Crystal, Symmetry, Method, Remark, "Energy of mixing ΔE_mix (reference states: Ti2RhPtCu2Al2 and Ti2RhPtAg2Al2, both in space group P-4m2) [meV per atom]"
Ag1 Al2 Cu1 Pt1 Rh1 Ti2, "I-4, no. 82", r2SCAN-L, doubtful: it includes the strain energy of another functional's geometry, 2.207